First-principles data

magnesium cyanamide (space group R-3m); r²SCAN+rVV10; energy of the self-trapped hole level above the valence band maximum: 0.89 eV; self-trapping energy for holes: 0.218 eV